DFT results

Within r2SCAN with a full core hole, an O atom (neighbours In at 2.05 Å (which has 6 O), In at 2.08 Å (6 O), In at 2.10 Å (6 O)) in amorphous ternary oxide containing indium and gallium in a mole ratio of 2 to 1 (defect-free, quenched sample 2, 1 eV broadening, energy scale calibrated to ZnO's measured peak) (remark: not checked against measurements; a learned potential made the glass) is found to have an O K-edge absorption cross section at the 1st of 4 peaks of 0.82 Mb, an O K-edge XAS intensity at the top of peak 2 of 4 (as a cross section) of 0.78 Mb, an O K-edge NEXAFS cross section at the 3rd of 4 maxima of 0.78 Mb and a maximum cross-section of the 4th of 4 peaks in the O K-edge absorption spectrum of 0.34 Mb.
An O atom (neighbours Ga at 1.82 Å (which has 4 O), Ga at 1.85 Å (4 O), In at 2.15 Å (5 O); 3.75 Å from the defect) at an O vacancy (charge +2; the missing O was bonded to 1 In, 1 Ga and 2 Zn; nearest metals Zn at 1.9 Å, Ga at 2.2 Å, In at 2.6 Å, Zn at 2.7 Å and Zn at 3.0 Å) in a-InGaZnO₄ at a low density of 4.75 g/cm³ (1 eV broadening, energy scale calibrated to ZnO's measured peak) was studied in LAK with a full core hole on r2SCAN geometries (remark: not checked against measurements; a learned potential made the glass; includes a lasting rearrangement of the glass), where its O K-edge absorption cross section at the 1st of 5 peaks equals 0.88 Mb, its O K-edge XAS intensity at the top of peak 2 of 5 (as a cross section) equals 0.87 Mb, its O K-edge NEXAFS cross section at the 3rd of 5 maxima equals 0.42 Mb, its maximum cross-section of the 4th of 5 peaks in the O K-edge absorption spectrum equals 0.45 Mb and its maximum cross-section of the 5th of 5 peaks in the O K-edge absorption spectrum equals 0.47 Mb.
An O atom (of a hydroxyl; neighbours Ga at 2.05 Å (which has 6 O), Ga at 2.12 Å (5 O), Ga at 2.19 Å (5 O); H at 0.979 Å; 0.98 Å from the defect) at interstitial H (charge +1; as a hydroxyl; nearest metals Ga at 2.5 Å, Ga at 2.5 Å, Ga at 2.6 Å, Ga at 2.8 Å and Ga at 2.8 Å) in a-Ga₂O₃ (1 eV broadening, energy scale calibrated to ZnO's measured peak) was studied in r2SCAN with half a core hole (remark: not checked against measurements; a learned potential made the glass), where its O K-edge absorption cross section at the 1st of 2 peaks equals 1.18 Mb and its O K-edge XAS intensity at the top of peak 2 of 2 (as a cross section) equals 1.58 Mb.
Within r2SCAN with a full core hole, an O atom (neighbours Ga at 1.86 Å (which has 4 O), Ga at 1.87 Å (4 O), In at 2.20 Å (6 O)) in amorphous mixed oxide of indium, gallium and zinc in the atomic proportions 2:3:1 (defect-free, quenched sample 6, 1 eV broadening, energy scale calibrated to ZnO's measured peak) (remark: not checked against measurements; a learned potential made the glass) is found to have a peak photoabsorption cross section in the single-peaked O K-edge spectrum of 1.25 Mb.
The mean spectrum of 8 random O atoms in amorphous ternary oxide containing indium and gallium in a mole ratio of 1 to 1 (defect-free, quenched sample 7, 1 eV broadening, energy scale calibrated to ZnO's measured peak) was studied in r2SCAN with a full core hole (remark: not checked against measurements; a learned potential made the glass), where its O K-edge absorption cross section at the 1st of 2 peaks equals 1.01 Mb and its O K-edge XAS intensity at the top of peak 2 of 2 (as a cross section) equals 0.80 Mb.
Within r2SCAN with a full core hole, an O atom (neighbours In at 2.04 Å (which has 6 O), In at 2.05 Å (5 O), In at 2.11 Å (5 O)) in amorphous ternary oxide containing indium and zinc in a mole ratio of 2 to 1 (defect-free, quenched sample 8, 1 eV broadening, energy scale calibrated to ZnO's measured peak) (remark: not checked against measurements; a learned potential made the glass) is found to have an O K-edge absorption cross section at the 1st of 2 peaks of 0.76 Mb and an O K-edge XAS intensity at the top of peak 2 of 2 (as a cross section) of 0.99 Mb.
Within LAK with a full core hole on r2SCAN geometries, an O atom (neighbours Ga at 1.89 Å (which has 4 O), Zn at 1.93 Å (4 O), In at 2.09 Å (6 O)) in amorphous mixed oxide of indium, gallium and zinc in the atomic proportions 3:2:1 (defect-free, quenched sample 5, 1 eV broadening, energy scale calibrated to ZnO's measured peak) (remark: not checked against measurements; a learned potential made the glass) is found to have an O K-edge absorption cross section at the 1st of 3 peaks of 0.99 Mb, an O K-edge XAS intensity at the top of peak 2 of 3 (as a cross section) of 0.78 Mb and an O K-edge NEXAFS cross section at the 3rd of 3 maxima of 0.59 Mb.
An O atom (neighbours Ga at 1.87 Å (which has 4 O), In at 2.13 Å (6 O), In at 2.16 Å (5 O)) in amorphous In-Ga-Zn oxide (In:Ga:Zn = 4:2:3) (defect-free, quenched sample 6, 1 eV broadening, energy scale calibrated to ZnO's measured peak) was studied in r2SCAN with a full core hole (remark: not checked against measurements; a learned potential made the glass), where its O K-edge absorption cross section at the 1st of 4 peaks equals 0.96 Mb, its O K-edge XAS intensity at the top of peak 2 of 4 (as a cross section) equals 0.74 Mb, its O K-edge NEXAFS cross section at the 3rd of 4 maxima equals 0.42 Mb and its maximum cross-section of the 4th of 4 peaks in the O K-edge absorption spectrum equals 0.48 Mb.
An O atom (neighbours Ga at 1.84 Å (which has 4 O), Ga at 1.87 Å (4 O), Ga at 2.04 Å (6 O)) in amorphous mixed oxide of indium, gallium and zinc in the atomic proportions 1:4:1 (defect-free, quenched sample 3, 1 eV broadening, energy scale calibrated to ZnO's measured peak) was studied in LAK with a full core hole on r2SCAN geometries (remark: not checked against measurements; a learned potential made the glass), where its O K-edge absorption cross section at the 1st of 2 peaks equals 1.32 Mb and its O K-edge XAS intensity at the top of peak 2 of 2 (as a cross section) equals 0.77 Mb.
An O atom (of a hydroxyl; neighbours Ga at 1.86 Å (which has 4 O), Ga at 2.04 Å (5 O); H at 1.007 Å; 1.01 Å from the defect) at interstitial H (charge +1; as a hydroxyl; nearest metals Ga at 2.3 Å, Ga at 2.5 Å, Zn at 2.6 Å, Ga at 2.6 Å and Zn at 3.1 Å) in amorphous ternary oxide containing gallium and zinc in a mole ratio of 5 to 1 (1 eV broadening, energy scale calibrated to ZnO's measured peak) was studied in LAK with a full core hole on r2SCAN geometries (remark: not checked against measurements; a learned potential made the glass), where its O K-edge absorption cross section at the 1st of 3 peaks equals 1.04 Mb, its O K-edge XAS intensity at the top of peak 2 of 3 (as a cross section) equals 1.35 Mb and its O K-edge NEXAFS cross section at the 3rd of 3 maxima equals 0.63 Mb.
Within r2SCAN with a full core hole, an O atom (neighbours Ga at 1.82 Å (which has 4 O), Zn at 1.92 Å (4 O), In at 2.06 Å (5 O)) in amorphous mixed oxide of indium, gallium and zinc in the atomic proportions 2:1:1 (defect-free, quenched sample 7, 1 eV broadening, energy scale calibrated to ZnO's measured peak) (remark: not checked against measurements; a learned potential made the glass) is found to have an O K-edge absorption cross section at the 1st of 4 peaks of 1.27 Mb, an O K-edge XAS intensity at the top of peak 2 of 4 (as a cross section) of 1.03 Mb, an O K-edge NEXAFS cross section at the 3rd of 4 maxima of 0.57 Mb and a maximum cross-section of the 4th of 4 peaks in the O K-edge absorption spectrum of 0.38 Mb.
Within r2SCAN with a full core hole, an O atom (neighbours In at 2.06 Å (which has 5 O), Zn at 2.10 Å (4 O), Zn at 2.15 Å (5 O), In at 2.29 Å (5 O); 2.8 Å from the defect) at an O vacancy (charge +2; the missing O was bonded to 2 In and 1 Zn; nearest metals Zn at 2.3 Å, In at 2.5 Å, In at 2.9 Å, Zn at 3.2 Å and In at 3.2 Å) in amorphous ternary oxide containing indium and zinc in a mole ratio of 5 to 1 (1 eV broadening, energy scale calibrated to ZnO's measured peak) (remark: not checked against measurements; a learned potential made the glass) is found to have an O K-edge absorption cross section at the 1st of 3 peaks of 1.12 Mb, an O K-edge XAS intensity at the top of peak 2 of 3 (as a cross section) of 0.50 Mb and an O K-edge NEXAFS cross section at the 3rd of 3 maxima of 0.48 Mb.
Within r2SCAN with half a core hole, an O atom (neighbours Ga at 1.89 Å (which has 4 O), Ga at 1.89 Å (4 O), Zn at 2.09 Å (5 O), Zn at 2.16 Å (4 O)) in amorphous ternary oxide containing gallium and zinc in a mole ratio of 1 to 1 (defect-free, quenched sample 5, 1 eV broadening, energy scale calibrated to ZnO's measured peak) (remark: not checked against measurements; a learned potential made the glass) is found to have an O K-edge absorption cross section at the 1st of 2 peaks of 1.48 Mb and an O K-edge XAS intensity at the top of peak 2 of 2 (as a cross section) of 0.59 Mb.
Within LAK with a full core hole on r2SCAN geometries, an O atom (neighbours In at 2.05 Å (which has 5 O), Zn at 2.16 Å (5 O), In at 2.28 Å (6 O), In at 2.29 Å (6 O)) in amorphous mixed oxide of indium, gallium and zinc in the atomic proportions 2:1:3 (defect-free, quenched sample 6, 1 eV broadening, energy scale calibrated to ZnO's measured peak) (remark: not checked against measurements; a learned potential made the glass) is found to have an O K-edge absorption cross section at the 1st of 2 peaks of 0.94 Mb and an O K-edge XAS intensity at the top of peak 2 of 2 (as a cross section) of 0.79 Mb.
Within r2SCAN with a full core hole, an O atom (neighbours Zn at 1.96 Å (which has 4 O), Zn at 2.01 Å (4 O), Zn at 2.04 Å (4 O), In at 2.17 Å (3 O); 2.91 Å from the defect) at an O vacancy (charge 0; the missing O was bonded to 2 In and 2 Zn; nearest metals In at 1.7 Å, Zn at 1.9 Å, Zn at 2.1 Å, In at 2.9 Å and Zn at 3.2 Å) in amorphous In-Zn oxide (In:Zn = 1:5) (1 eV broadening, energy scale calibrated to ZnO's measured peak) (remark: not checked against measurements; a learned potential made the glass; it may ionize in a larger cell) is found to have an O K-edge absorption cross section at the 1st of 3 peaks of 0.95 Mb, an O K-edge XAS intensity at the top of peak 2 of 3 (as a cross section) of 1.12 Mb and an O K-edge NEXAFS cross section at the 3rd of 3 maxima of 0.43 Mb.
An O atom (neighbours Ga at 1.87 Å (which has 4 O), Zn at 1.99 Å (4 O), Zn at 2.12 Å (4 O), Zn at 2.16 Å (4 O)) in amorphous ternary oxide containing gallium and zinc in a mole ratio of 1 to 2 (defect-free, quenched sample 1, 1 eV broadening, energy scale calibrated to ZnO's measured peak) was studied in r2SCAN with a full core hole (remark: not checked against measurements; a learned potential made the glass), where its O K-edge absorption cross section at the 1st of 2 peaks equals 1.56 Mb and its O K-edge XAS intensity at the top of peak 2 of 2 (as a cross section) equals 0.52 Mb.
Within r2SCAN with a full core hole, an O atom (neighbours Ga at 1.83 Å (which has 4 O), Ga at 1.87 Å (4 O), Zn at 1.93 Å (4 O)) in amorphous In-Ga-Zn oxide (In:Ga:Zn = 1:2:1) (defect-free, quenched sample 7, 1 eV broadening, energy scale calibrated to ZnO's measured peak) (remark: not checked against measurements; a learned potential made the glass) is found to have an O K-edge absorption cross section at the 1st of 2 peaks of 1.25 Mb and an O K-edge XAS intensity at the top of peak 2 of 2 (as a cross section) of 0.38 Mb.
An O atom (neighbours Zn at 1.83 Å (which has 3 O), Ga at 1.86 Å (4 O), Ga at 1.91 Å (4 O); 3.4 Å from the defect) at an O vacancy (charge +2; the missing O was bonded to 2 In and 2 Zn; nearest metals Zn at 1.8 Å, In at 2.3 Å, In at 2.3 Å, Zn at 2.8 Å and Ga at 3.3 Å) in amorphous mixed oxide of indium, gallium and zinc in the atomic proportions 1:1:2 (1 eV broadening, energy scale calibrated to ZnO's measured peak) was studied in LAK with a full core hole on r2SCAN geometries (remark: not checked against measurements; a learned potential made the glass), where its O K-edge absorption cross section at the 1st of 2 peaks equals 1.19 Mb and its O K-edge XAS intensity at the top of peak 2 of 2 (as a cross section) equals 0.96 Mb.